Computed values

r2SCAN+rVV10 gives a (10-10)-oriented surface of In3 La3 Ni1 Pt2 (#189) (film thickness 6.6 Å) a DOS within ~0.2 eV of E$_F$ of 0.764 states/eV per atom. DFT-HSE06 predicts that Al2 As3 In2 P1 (#156) has a lattice constant a of 4.114 Å and a unit-cell parameter c of 13.57 Å. DFT (LDA) gives the (11-20) surface of HfTa2NbN4 (P3m1) (6.0 Å film) (remark: doubtful: it includes the strain energy of another functional's geometry) an E$_{surf}$ of 3.12 J m⁻². DFT-r2SCAN gives a substitutional Mo impurity at the Bi site (Mo$_{\mathrm{Bi}}$) (next to 4 Se and 2 Te) in Bi3 Se3 Te1 (#11) (1 out of 12) a lattice constant a of 9.195 Å, a length of lattice vector b of 4.124 Å, a unit-cell parameter c of 12.02 Å, a doped-site bond distance d$_{avg}$, averaged over the 6 nearest neighbours of 2.771 Å and a lattice volume change on a per-atom basis of -1.392 %. DFT-HSE06 gives the (11-20) surface of Zr2Se (P63/mmc) (3.5 Å film) (remark: doubtful) an electron affinity χ of 4.03 eV. DFT-PBEsol predicts that Li4TeSeO8 (P2221) (remark: doubtful) has a calculated band gap of 2.15 eV. DFT-r2SCAN gives a (110) film of Zr4FeAg (about 9 Å thick, with Ta for the outermost Zr) a DOS within ~0.2 eV of E$_F$ of 1.041 states/eV per atom. DFT-PBEsol gives a substitutional Hf impurity at the Mo site (Hf$_{\mathrm{Mo}}$) (site 2 of 2) in Mo4 Rh5 W1 (#123) (with 12.5% hafnium) a DOS within ~0.4 eV of E$_F$ of 0.687 states/eV per atom.